Simulation summary

hexagonal BaGe3MnO9 (space group P-6c2)
functional: r2SCAN+rVV10
density: 4.68 g/cm³
energy above competing phases: 43 meV/atom
cohesive energy: 5.25 eV/atom

hexagonal CuCrO2 (cuprous chromite) (space group P6_3/mmc)
functional: r2SCAN
theoretical band gap: 2.0 eV
observed: CuCrO2 (R-3m): band gap = 3.2 eV